Computed values

gas-phase reaction SiCl3(NEt2) → SiCl3 + NEt2
functional: a collision-limit estimate on PBE0-D3(BJ)
remark: not checked against measurements
log10 k∞ (s⁻¹), upper bound, 200 °C: -22.4
log10 k∞ (s⁻¹), upper bound, 300 °C: -15.1
log10 k∞ (s⁻¹), upper bound, 400 °C: -9.9

gas-phase reaction Si(NHMe)(NMe2)3 → Si(NMe2)3 + NHMe
functional: a collision-limit estimate on ωB97M(2)//PBE0-D3(BJ)
remark: not checked against measurements
log10 k∞ (s⁻¹), upper bound, 200 °C: -28.5
log10 k∞ (s⁻¹), upper bound, 300 °C: -20.0
log10 k∞ (s⁻¹), upper bound, 400 °C: -14.1